compound, space group, theory, modulus of rigidity (G) [GPa], Young's modulus E [GPa], observed
orthorhombic Hf24SbSi15, Imm2, r²SCAN, 104, 253, -
triclinic Hf3O8Sn, P-1, r²SCAN+rVV10, 81, 215, -
tetragonal Sb2SiZr5, I4/mcm, r²SCAN+rVV10, 67, 171, -
tetragonal AgAu5Si, P4/mmm, r²SCAN, 27, 76, -
monoclinic AlMg8, C2/m, r²SCAN+rVV10, 18, 48, -
body-centered cubic molybdenum, -, r²SCAN, 127, 330, "shear modulus = 120 GPa (polycrystal, arc-cast), Young's modulus = 329 GPa (bcc)"
rhombohedral Cs4I5In, R-3m, r²SCAN+rVV10, 8, 21, -
wurtzite CdTe, P63mc, r²SCAN, 14, 37, "CdTe (F-43m): shear modulus = 13.9 GPa (polycrystal), Young's modulus = 36.5 GPa (polycrystal, 298 K, hot-pressed)"
hexagonal CaGa2Ni3, P6/mmm, r²SCAN+rVV10, 66, 168, -
Hf2CoAs, P21/m, r²SCAN, 87, 217, -
tetragonal Hf2OZr2, P4/mmm, r²SCAN, 78, 196, -
orthorhombic CuSSb, Pnma, r²SCAN+rVV10, 27, 70, -
monoclinic CaCuSi2, P2_1/m, r²SCAN, 58, 143, -
monoclinic Sn3F8 (tritin octafluoride), P2_1/c, r²SCAN+rVV10, 18, 46, -
tetragonal Fe3Rh, P4/mmm, r²SCAN, 93, 243, -
tetragonal GePd8, I4/mmm, r²SCAN, 30, 85, -